Within r²SCAN+rVV10, the band of the C-F stretch of CF bonded to C and two F (mixed with the skeletal bend at C bonded to C and three F; one mode per cell) at the reacting site after the step OH* + CF3COOH → O2CCF3* + H2O on HfO2(-111) (monoclinic, hydroxylated, terminal OH 2.3/nm², bridging OH 2.3/nm²) (1.3 nm² cell) (remark: such values missed their lab check in r2SCAN+rVV10; the product may have lower forms) is found to have a harmonic wavenumber of 1199 cm-1 and a harmonic wavenumber with D in place of H of 1199 cm-1. scandium-doped wurtzite GaN (50% of cation sites) with dopants filling consecutive basal planes in turn (stress-free, Ga24Sc24N48 cell, uniform polarization reversal through the layered hexagonal structure) was studied in r2SCAN (remark: not checked against measurements), where its switching barrier equals 111.7 meV per formula unit and its energy of the reversed state relative to the start, with the dopants left in place equals 0.0 meV per formula unit. An O atom (bonded to 2 In and 2 Ga; 3.87 Å from the defect) at an O vacancy (charge +2; the missing O was bonded to 1 In and 2 Ga; nearest metals In at 1.8 Å, Ga at 1.9 Å, Ga at 2.2 Å, Ga at 3.5 Å and Zn at 3.7 Å) in amorphous InGaZnO_x (In/Ga/Zn molar ratio 1/2/1) was studied in HSE06 on r²SCAN geometries (remark: such values missed their lab check; a learned potential made the glass; includes a lasting rearrangement of the glass; the sign means little, as η is near 1), where its quadrupole coupling C_Q of ¹⁷O equals 1.74 MHz. the clean p(2×2)-reconstructed Ge(100) surface with asymmetric (buckled) dimers after uptake of 6.3 Cl atoms/nm² (1.28 nm² cell) was studied in r²SCAN+rVV10 (remark: from a provisional projection), where its mean Cl-Ge ICOHP (added Cl bonded to 1 Ge) equals -6.59 eV and its mean Cl-Ge bond order ICOBI (added Cl bonded to 1 Ge) equals 0.92. The reaction N-H* + HfBr4 → N-HfBr3* + HBr (first ligand exchange) on β-Si3N4(0001) bearing 6.0 NH2 groups and 6.0 NH groups per nm² (1.50 nm² cell) was studied in transition-state theory on r²SCAN+rVV10 (remark: this method missed its lab check on barriers; a lower path may exist; the products lie above the transition state), where its log10 of the rate of crossing the barrier in s⁻¹ (from the gas at 1 Torr, per free site, 200 °C) equals 4.0, its log10 of the rate of crossing the barrier in s⁻¹ (from the gas at 1 Torr, per free site, 300 °C) equals 3.1 and its log10 of the rate of crossing the barrier in s⁻¹ (from the gas at 1 Torr, per free site, 400 °C) equals 2.5. Within LAK on r²SCAN geometries, an In atom (bonded to 6 O; 2.79 Å from the defect) at interstitial H (charge +1; as a hydroxyl; nearest metals Zn at 2.4 Å, In at 2.5 Å, In at 2.8 Å, In at 3.0 Å and In at 3.1 Å) in amorphous InGaZnO_x (In/Ga/Zn molar ratio 5/1/3) (remark: such values missed their lab check, which had only other elements; a learned potential made the glass) is found to have a quadrupole coupling C_Q of ¹¹⁵In of 189 MHz. Within HSE06 (partly with r²SCAN force constants) + T-matrix and Boltzmann transport, the H_i defect in MgO (Fm-3m) (charge +1, no free-carrier scattering, 1e20 defects/cm³) (remark: the same calculation in r2SCAN missed its lab check on dopants that give free carriers; the defect's scattering is probably a little low) is found to have a mean phonon-defect scattering rate (2 THz) of 1.5 ns⁻¹, a mean phonon-defect scattering rate (3 THz) of 9.2 ns⁻¹, a mean phonon-defect scattering rate (4 THz) of 35 ns⁻¹, a mean phonon-defect scattering rate (6 THz) of 120 ns⁻¹, a mean phonon-defect scattering rate (8 THz) of 90 ns⁻¹ and a mean phonon-defect scattering rate (12 THz) of 120 ns⁻¹. Within scalar-relativistic MP2, a pair of neutral Si and Sb atoms in vacuum (lowest electronic state found, head-on collision, by centre-of-mass energy) (remark: not checked against measurements; the basis may hold a barely bound electron too tightly) is found to have a distance of closest approach (at 3000 eV) of 0.3735 Å. Pt on S's site in free-standing monolayer 2H-MoS2 was studied in dielectric-dependent range-separated hybrid r²SCAN (remark: such values missed their lab check), where its transition level above valence band (0/-1) equals 2.51 eV, its transition level below conduction band (0/-1) equals 0.24 eV and its transition level relative to the vacuum level (0/-1) equals -4.15 eV. The reaction [C2H3O2]* + MoO2Cl2 → Cl* + [C2H3O2]MoO2Cl at a full inhibitor layer of acetic acid (bound by AcOH + OH* → C2H3O2* + H2O; 3.4 per nm²), less one molecule per cell, on model native oxide of W: a-WO3, 4.1 OH nm⁻² (1.46 nm² cell) was studied in optB88-vdW//r²SCAN+rVV10 (remark: not checked against measurements; one patch of a glass that a learned potential made), where its reaction energy (from the separated reactants to the adsorbed products) equals -0.79 eV and its reaction energy (from the separated reactants to the separated products) equals 0.07 eV. ScBr3* + AlH2* → AlH2Br* + ScBr2* on Al3Sc(111) (Al/Sc termination) was studied in optB88-vdW//rev-vdW-DF2 (remark: the same calculation in rev-vdW-DF2 missed its lab check), where its activation barrier from the separately adsorbed reactants equals 1.54 eV. Within PBE0-D3(BJ)//ωB97X-D3(BJ), the gas-phase dissociative electron attachment e⁻ + Nb(NtBu)Br3 → NbBr3⁻ + NtBu (remark: not checked against measurements; the double hybrid and the other functionals disagree) is found to have a thermochemical threshold energy at 0 K of 3.22 eV. Ru(CO)3 + CH3OH → RuH(CH3O)(CO)3 (gas phase, oxidative addition) was studied in ωB97M-V//ωB97X-D3(BJ) (remark: this method missed its lab check on activation energies), where its activation enthalpy at 298 K (from separated reactants, singlet path) equals -13.7 kJ/mol. an Si2N• center near the Si3N4/Si(001) interface (1.6 Å into the amorphous Si3N4 from interface 2, total charge 0, reaction: N-H → bare N + H in a nearby bond) was studied in HISS + transition-state theory with a kT/h prefactor (remark: one path at one site in one model; not checked against measurements), where its log10 of the zero-point-corrected forward rate per second (at 125 °C) equals -29.5 and its log10 of the zero-point-corrected forward rate per second (at 400 °C) equals -12.0. Within rev-vdW-DF2, cyclo[C(CHCH2)CHCHCHCH]_ads → cyclo[C(CHCH)CHCHCHCH]_ads + H_ads at the ruthenium (10-11) surface (remark: this method missed its lab check) is found to have an activation barrier from the adsorbed reactant of 0.42 eV. the gas-phase dissociation Ga(OEt) → Ga + OEt was studied in CCSD(T)//ωB97X-D3(BJ) (remark: not checked against measurements; a structure keeps a stray imaginary mode), where its bond dissociation energy at 0 K equals 4.14 eV.